{"formula": "clean β-Si3N4(0001) slab", "case": "C atom (bonded to H and 2 C, and to N of the surface; C-C 1.55 to 1.57 Å, C-surface N 1.49 Å) of intact adsorbed aniline, 0.67 nm⁻² coverage", "xc": "HSE06 ΔSCF on r²SCAN+rVV10 geometries", "remark": "not checked against measurements; the surface is metastable, as it has a lower form", "core-level C 1s binding-energy shift (relative to C bonded to H and 2 C in gaseous aniline, 1.39 and 1.39 Å from its heavy neighbours) [eV]": 2.03}
{"formula": "anatase TiO2", "sg": "I41/amd", "case": "Fe on Ti's site, charge -2, spin 2, about D2d symmetry, nucleus: O with 2 Ti at 1.83 to 1.91 Å and 1 Fe at 2.04 Å, 2.04 Å from the atom with the most spin, mean of 4 alike", "xc": "r²SCAN on HSE06 geometries", "¹⁷O quadrupolar coupling constant C_Q [MHz]": -0.99, "spin density integrated over the atom's Voronoi cell [electrons]": 0.064}